DFT results

HSE06 predicts that orthorhombic Fe₅Ag₃PtNi (Pmm2) (remark: doubtful: it includes the strain energy of another functional's geometry) has an alloy formation enthalpy from the Pmmm parent compounds Fe₅Pt₄Ni and Fe₅Ag₄Ni of -8.497 meV/atom.
EAM (force field) predicts that orthorhombic Fe₅Ag₂Pt₂Ni (Pmm2) (remark: doubtful: the cell and its end members may not have kept one structure) has an alloy formation enthalpy from the Pmmm parent compounds Fe₅Pt₄Ni and Fe₅Ag₄Ni of 55.4 meV/atom.